PBEsol gives a (11-20) slab of GaIn4AsSb4 (R3m) (4.5 Å thick) a VBM depth below vacuum of 4.88 eV.